DFT results

Calculations on Y3MgAlS7 (#173) with r2SCAN (remark: signs depend on the cell's orientation) yield a piezoelectric polarisation per unit strain, e14 of 0.06 C m⁻², a piezoelectric polarisation per unit strain, e15 of 0.03 C m⁻², a piezoelectric polarisation per unit strain, e31 of -0.22 C m⁻² and a piezoelectric polarisation per unit strain, e33 of -0.97 C m⁻².